DFT results

Compound & Symmetry & Case & Functional & Remark & Result \\
\hline
CdTe & - & Mo$_{\mathrm{Cd}}$, total magnetization (μB): 3 for q = +1, 4 for q = 0 & HSE06 & such values missed their lab check & Franck–Condon energy E$_{FC}$ in final charge state +1, from the ground-state geometry of initial charge state 0 0.31 eV; electron–phonon coupling strength (Huang–Rhys factor) in charge state +1, from the geometry of charge state 0 37; effective vibrational energy ħΩ of the charge +1 state along the +1/0 configuration coordinate 8 meV; Franck–Condon energy E$_{FC}$ in final charge state 0, from the ground-state geometry of initial charge state +1 0.30 eV; electron–phonon coupling strength (Huang–Rhys factor) in charge state 0, from the geometry of charge state +1 35; effective vibrational energy ħΩ of the charge 0 state along the +1/0 configuration coordinate 8 meV \\
a single Fe adatom at a B step (with a triangular microfacet) of Hf(0001) & - & - & transition-state theory on r2SCAN+rVV10 with PBEsol's prefactor & this method missed its lab check on barriers; the adatom is metastable, as it's lower once it enters or rearranges the surface; functionals disagree on its spin; the slab's magnetism may be an artefact & hop frequency per pathway on the terrace at 25 °C 3.5e+11 s⁻¹ \\
ZnGaInO$_{4}$ & No. 10 & Hf$_{\mathrm{In}}$-O$_{\mathrm{i}}$ complex, with an ordered cation distribution, In sublattice site surrounded by 6 O at 2.19 Å on average, net spin moment 1 μB when the charge is 0 and 0 μB when it is -1 & HSE06 & one charge is never the lowest (negative U); such barriers missed their lab check, and real ones can be far lower & classical barrier to electron trapping by the defect in charge state 0, from configuration-coordinate curves 0.13 eV; electron capture barrier from Marcus theory (initial charge state 0) 0.11 eV; Marcus barrier for hole capture in charge state -1 0.11 eV \\
lone cobalt atom on iridium (111) carrying 25% of a monolayer of carbon & - & - & transition-state theory on r2SCAN+rVV10 & not checked against measurements; the search for paths was incomplete; a lower route may have been missed; the added element's arrangement is assumed & per-path rate constant for hopping in the lowest-barrier direction at 25 °C 5.9e-11 s⁻¹; per-path rate constant for hopping in the lowest-barrier direction at 100 °C 2.8e-06 s⁻¹; per-path rate constant for hopping in the lowest-barrier direction at 250 °C 0.59 s⁻¹; per-path rate constant for hopping in the lowest-barrier direction at 400 °C 540 s⁻¹ \\
hydroxylated monoclinic HfO2(-111), with 2.3 terminal OH and 2.3 bridging OH per nm² & - & band of the O-H stretch of OH bonded to Hf (one mode per cell) at the reacting site before the step O-H* + Si2Cl6 → O-Si(SiCl3)Cl2* + HCl (SiCl3 = trichlorosilyl), 1.3 nm² cell & rev-vdW-DF2 & not checked against measurements & surface-normal component of the infrared intensity per cell 12 km/mol \\
decomposition of SiF$_{2}$CH$_{3}$* into SiFCH$_{3}$* and F* over the Mo/Si-terminated (110) facet of MoSi$_{2}$ in its tetragonal phase & - & - & optB88-vdW//rev-vdW-DF2 & not checked against measurements & ΔE$_{rxn}$ (species adsorbed separately) 0.57 eV \\
cubic Y$_{2}$O$_{3}$ & - & Ge$_{\mathrm{Y}}$-H$_{\mathrm{i}}$ complex, charge +2, C1 symmetry, local vibrational mode: the 3rd highest of 3 found about its light atoms, a bend or wag of H across its bond to O & RPBE at r2SCAN's lattice & - & harmonic vibrational wavenumber 888 cm^-1 \\
amorphous In-Ga oxide (In:Ga = 1:1) & - & O atom (bonded to 2 In and 1 Ga at 1.86 to 2.12 Å), defect-free, quenched sample 8 & r2SCAN with semicore states & such values missed their lab check; a learned potential made the glass & ¹⁷O quadrupolar coupling constant C_Q 3.62 MHz \\
ZnSnO$_{3}$ glass & - & reaction Zn-O + NH3 → Zn-NH2 + H-O of one molecule with one Zn-O bond, local environment of one typical 2.1 Å bond: 6 O around the attacked Zn, 3 Zn and 1 Sn around the departing O, with angles of 89°, 107° and 148° to the bond at the latter & transition-state theory on r2SCAN+rVV10 & not checked against measurements; a learned potential made the glass; other bonds change too; includes the molecule's move from another atom, where it may react more easily; no tunnelling or back reaction & log₁₀(k$_{0}$/s⁻¹) at 25 °C, with the zero-point term absorbed into the prefactor k$_{0}$ 15.0; log₁₀(k$_{0}$/s⁻¹) at 400 °C, with the zero-point term absorbed into the prefactor k$_{0}$ 13.8; log₁₀(k$_{0}$/s⁻¹) at 900 °C, with the zero-point term absorbed into the prefactor k$_{0}$ 13.5 \\
InAl7N8 & Cm & Ca on Al's site, an ordered alloy, on the 2a site with 4 N neighbours at a mean 1.91 Å & DD-RSH-CAM & - & nearest-neighbor Ca-N distance (charge state +1) 2.20 Å; displacement of Ca from the lattice site in charge state +1 0.10 Å \\
zircon-type HfSiO$_{4}$ & - & P$_{\mathrm{Si}}$-Ti$_{\mathrm{Hf}}$ complex, charge -1, spin 1, about Cs symmetry, nucleus: P with 4 O at 1.51 to 1.56 Å, part of the defect, 3.17 Å from the atom with the most spin & DD-PBE0 on HSE06 geometries & the isotropic part lacks core polarization & ³¹P Fermi contact hyperfine constant 2.31 MHz; ³¹P anisotropic hyperfine coupling constant b (A∥ = a + 2b) 0.94 MHz \\
amorphous gallium zinc oxide with an atomic Ga:Zn ratio of 1:1 & - & O atom (bonded to 2 Ga and 1 Zn at 1.83 to 1.90 Å) (the higher in coupling of 2 such), defect-free, melt-quenched sample 8 & LAK on r2SCAN geometries & such values missed their lab check; a learned potential made the glass & ¹⁷O quadrupolar coupling constant C_Q 5.47 MHz \\
4H-SiC & - & Pd$_{\mathrm{Si}}$, 4H polytype, charge 0, spin 1, on the hexagonal site of Si, about Cs symmetry, nucleus: Pd with 4 C at 2.03 to 2.10 Å, part of the defect and with the most spin & PBEsol on HSE06 geometries & the ground state is unsure & net spin within the atom's Voronoi cell 0.548 electrons \\
a-InGaZnO (In:Ga:Zn = 4:1:1) & - & O atom (bonded to 1 In, 1 Ga and 2 Zn; 2.86 Å from the defect) at an O vacancy holding two H (charge +2; as one H on metal and a hydroxyl; the missing O was bonded to 3 In and 1 Zn; nearest metals In at 2.1 Å, In at 2.3 Å, Zn at 2.3 Å, In at 2.6 Å and Ga at 3.3 Å) & r2SCAN & not checked against measurements; a learned potential made the glass; without the cell's charged background, about 0.2 eV higher per unit of positive charge; with the core hole its sign may differ & initial-state contribution to the O 1s binding energy shift from the average over O atoms in the defect-free film 0.46 eV; initial-state O 1s core-level shift (CLS) from the same atom's binding energy in the pristine structure 0.54 eV \\
amorphous In-Ga-Zn oxide (In:Ga:Zn = 1:3:6) & - & O atom (bonded to 1 Ga and 2 Zn at 1.80 to 1.95 Å), defect-free, quenched sample 8 & LAK on r2SCAN geometries & such values missed their lab check; a learned potential made the glass; the sign means little, as η is near 1 & ¹⁷O quadrupolar coupling constant C_Q -2.92 MHz \\
Al(C$_{2}$H$_{5}$)F$_{2}$ adsorbed on Al-terminated D023-ZrAl$_{3}$(110) & - & - & detailed balance with unit sticking on optB88-vdW//rev-vdW-DF2 & the same calculation in rev-vdW-DF2 missed its lab check on binding energies & log₁₀ of the desorption rate coefficient in s⁻¹ at 200 °C -3.8; log₁₀ of the desorption rate coefficient in s⁻¹ at 300 °C 0.0; log₁₀ of the desorption rate coefficient in s⁻¹ at 400 °C 2.6 \\
the reaction CH3N* → CH2N* + H* on Pt(111) & - & - & optB88-vdW//rev-vdW-DF2 & the same calculation in rev-vdW-DF2 missed its lab check & E$_{TS}$ − E$_{IS}$, with the adsorbed reactant as initial state 1.28 eV \\
third intermediate in the aqueous cleavage of the Ge-O bond of Ge(OH)3-OH by H2O2 (keeping its O-O bond) & - & 3 further explicit waters, etchant at 1 mol/L, associative path; at this point: adduct & B3LYP-D4/C-PCM & - & d(Ge–O) for the bond to the leaving group 2.043 Å \\
amorphous indium gallium oxide with an atomic In:Ga ratio of 2:1 & - & Ga atom (neighbours O at 1.90, 1.95, 1.97, 2.00, 2.14 and 2.22 Å; nearest metal Ga at 2.89 Å; 2.63 Å from the defect) at interstitial H (charge +1; as a hydroxyl; nearest metals In at 2.6 Å, Ga at 2.6 Å, In at 2.7 Å, In at 2.8 Å and In at 3.5 Å) & LAK on r2SCAN geometries & such values missed their lab check; a learned potential made the glass & ⁷¹Ga quadrupolar coupling constant C_Q 27.5 MHz; EFG tensor asymmetry 0.13 \\
missing oxygen atom near the interface of o-HfO$_{2}$(100) on a-Al$_{2}$O$_{3}$ & - & 4.2 Å from interface 1 in a-Al$_{2}$O$_{3}$, coordinated by 3 Al & HSE06 & one site in one model; a metastable level; not converged with the cell's size; a lower structure may be missing; this method missed its lab check & Fermi energy, from the orthorhombic HfO$_{2}$ VBM, at which charge states +2 and +1 are equally stable 3.93 eV; thermodynamic (+2/+1) charge-state transition level below the CB minimum of orthorhombic-phase HfO$_{2}$ 2.10 eV; E$_{t}$ − E$_{v}$ (+2/+1), a-Al$_{2}$O$_{3}$ 3.48 eV; E$_{CBM}$(a-Al$_{2}$O$_{3}$) − ε(+2/+1) 1.96 eV \\
amorphous Si$_{40}$O$_{70}$ cell representing SiOₓ at x = 1.75 & - & reaction Si-O + H2 → Si-H + H-O of one molecule with one Si-O bond, at one 1.65 Å bond picked for a low transition state, with the attacked Si bonded to 3 O and 1 Si, and the leaving O to 2 Si at an angle of 135° to the bond, at the transition state & r2SCAN+rVV10 & the glass is a bond-switching model & atoms-in-molecules (AIM) charge on the Si undergoing attack 2.48 e; Bader charge on the leaving O atom -1.54 e; Bader charge of the molecule-derived attacking H -0.58 e; atoms-in-molecules (AIM) net charge of the transferred hydrogen 0.55 e \\
ordered Ga$_{0.5}$Al$_{0.5}$Sb & No. 115 & Ir$_{\mathrm{Al}}$, atomically ordered alloy & r2SCAN+rVV10 & this charge state isn't settled & nearest-neighbor Ir-Sb distance (charge state 0) 2.55 Å; displacement of Ir from the lattice site in charge state 0 0.21 Å; nearest-neighbor Ir-Sb distance (charge state -1) 2.54 Å; displacement of Ir from the lattice site in charge state -1 0.17 Å \\
Ru & No. 194 & (0001) cleavage through a layer of substitutional Co on Ru sites, Co coverage of the plane 15.79 atoms nm⁻² or 1 per primitive 1×1 cell, no net cell charge, cleavage through a 2.13 Å interlayer gap & r2SCAN & not checked against measurements & ideal work of separation to form two relaxed surfaces 4.76 J m⁻² \\
ordered ZnSe$_{0.25}$S$_{0.75}$ & No. 215 & Ti$_{\mathrm{i}}$, atomically ordered alloy & r2SCAN with HSE06 band edges & a lower state may be missing; less sure for a partly filled d or f shell; the host's gap may be too narrow & (+2/+1) defect level above the top of the valence band 1.71 eV; (+2/+1) defect level below the bottom of the conduction band 1.32 eV \\
the aqueous cleavage of the Si-O bond of Si(OH)2F-OSiH3 (a cluster model of SiO2) by H3PO4 & - & 2 further explicit waters, etchant at 1 mol/L, associative path & r2SCAN-D4/SMD//B3LYP-D4 & this method missed its lab check; the change with temperature is unreliable & log10 of the reaction rate per bond in 1/s from the Eyring equation at 80 °C with 1 M etchant 4.2; log10 of the reaction rate per bond in 1/s from the Eyring equation at 160 °C with 1 M etchant 4.0 \\
N on O's site near the interface of amorphous Al2O3 on amorphous InGa3Zn2O8 & - & 6.3 Å into the amorphous InGa3Zn2O8 from interface 1, at a site bonded to 1 Ga + 2 In + 1 Zn & HSE06 & one site in one model; the glass itself may hold the carrier; includes a wider rearrangement of the stack; not converged with the cell's size; an unsure charge correction; this method missed its lab check; includes rebonding & mass-weighted structural difference between the equilibrium geometries in charge states +3 and -1 50.2 amu^½ Å \\
WZ Al$_{0.67}$Sc$_{0.33}$N(0001) between (0001)-oriented ruthenium plates with no voltage across them & - & 8 cation planes thick, ordered alloy with zigzag chains of the rarer cation, hcp Ru strained to fit the film, abrupt single-domain model, with 1/3 N removed for each outermost cation at its top interface, polarized toward the top interface, planes counted from the interface that the polarization points away from & r2SCAN+rVV10 & not checked against measurements & out-of-plane polar displacement of cations relative to anions in cation layer 7 0.48 Å \\
W(110) surface, no adsorbates or surface termination groups & - & reaction Et* → CH2=CH2* + H* (ligand's decomposition on a metal; following C2H6 → Et* + H), 1.13 nm² supercell & rev-vdW-DF2//r2SCAN+rVV10 & not checked against measurements & reaction energy -0.40 eV; reaction energy for forming the product at the most favourable site found -0.66 eV \\
α-cristobalite SiO2(101) with 4.9 single silanols per nm² & - & band of the Ga-O stretch of O bonded to Ga and Hf (mixed with the bend of OH bonded to Hf; the lower in wavenumber of 2 such; 2 modes per cell) at the reacting site after the step Hf-O-H* + GaMe3 → Hf-O-GaMe2* + CH4 (earlier: HfCl4 binds at O-H and loses Cl as HCl, then H2O replaces the grafted group's Cl with OH, releasing HCl (three times)), 1.6 nm² cell & r2SCAN+rVV10 & not checked against measurements; the product may have lower forms; less sure, as it couples to atoms that were held & surface-normal component of the infrared intensity per cell 79 km/mol \\
a-InGaZnO (In:Ga:Zn = 2:1:2) & - & O atom (bonded to 1 In and 2 Ga; 3.19 Å from the defect) at an O vacancy (charge +2; the missing O was bonded to 2 In and 1 Ga; nearest metals Ga at 2.0 Å, In at 2.4 Å, In at 2.4 Å, Zn at 3.1 Å and Ga at 3.3 Å) & HSE06 on r2SCAN geometries & such values missed their lab check; a learned potential made the glass & ¹⁷O quadrupolar coupling constant C_Q 5.26 MHz \\
CuAu-I ordered In$_{0.5}$Ga$_{0.5}$As & - & S$_{\mathrm{As}}$-Vac$_{\mathrm{In}}$ complex, atomically ordered alloy, global-minimum geometry for each charge state q & HSE06 & not checked against measurements & formation energy relative to the unstrained crystal at -1.5% hydrostatic volume strain, charge -1, Fermi energy at the valence band edge -179 meV; formation energy relative to the unstrained crystal at +1.5% hydrostatic volume strain, charge -1, Fermi energy at the valence band edge 156 meV; formation energy at -2% (001) biaxial strain relative to the unstrained crystal, charge state -1, Fermi level at the valence band maximum -517 meV; formation energy at +2% (001) biaxial strain relative to the unstrained crystal, charge state -1, Fermi level at the valence band maximum 356 meV; formation enthalpy change of the defect in charge state -1 with uniaxial loading along the tetragonal-cell [100] direction to -1% strain, preferred orientation, Fermi energy at the valence-band edge -204 meV; formation enthalpy change of the defect in charge state -1 with uniaxial loading along the tetragonal-cell [100] direction to +1% strain, preferred orientation, Fermi energy at the valence-band edge 25 meV \\
Al & No. 225 & vacancy-mediated migration of Bi, Al-site substitutional–vacancy pair, vacancy also on the Al site & RPBE on r2SCAN geometries & not checked against measurements & barrier to long-range 3D migration 0.64 eV; maximum saddle-point energy of the dopant-moving jumps, with the lowest dopant–vacancy pair as zero 0.23 eV; solute–vacancy binding energy (positive = attractive) 0.45 eV \\